Computed values

With RPBE+D3, we obtain for ordered GaSe0.125S0.875 (P3m1, trigonal) (pressurized to 2 GPa) a theoretical band gap of 1.35 eV.

With r²SCAN, we obtain for PtNi2Al3 (Fmm2) (+2.4% uniaxial strain along [100], other dimensions held) a theoretical band gap of 0.00 eV.

With HSEsol, we obtain for a two-dimensional structure of CdF2 a theoretical band gap of 5.83 eV.

Calculations on InGa2N3 (P63mc) with GGA-PBEsol yield a theoretical band gap of 0.56 eV.

With r²SCAN, we obtain for a two-dimensional structure of Cl2Co (uniaxial ΔL/L0 = +0.5% along the in-plane direction orthogonal to a shortest lattice vector) a theoretical band gap of 1.56 eV.

With r²SCAN, we obtain for HfZrCl8 (P2) (at 8 GPa) a theoretical band gap of 3.32 eV.

With HSEsol, we obtain for a two-dimensional structure of HPS3Sn a theoretical band gap of 2.79 eV.

With HSE, we obtain for Cl4CsIn (P4_2/nmc, tetragonal) a theoretical band gap of 5.30 eV.